Computed values

reaction Mo(CH2CHCH2)Cp(CO)2* → Mo(CH2CHCH2)(CO)2* + (Cp)* on Mo(110) precovered with 1.1 (Cp) per nm², slab area 1.75 × 10⁻¹⁴ cm² per cell by rev-vdW-DF2 (remark: this method missed its lab check on clean surfaces' barriers; the saddle has no imaginary mode on a rigid slab; a lower path may have been missed; DFT didn't follow the whole path) => energy of the transition state relative to the gas-phase reactant -3.17 eV
(CH₃)₂NNH₂* → CH₃N(CH₂)NH₂* + H* on Ru(0001) precovered with 5.9 Cl/nm², slab area 1.02 × 10⁻¹⁴ cm² per cell by optB88-vdW//rev-vdW-DF2 (remark: the same calculation in rev-vdW-DF2 missed its lab check on clean surfaces' barriers; any barrier to entering the layer is left out) => energy of the transition state relative to the gas-phase reactant -0.99 eV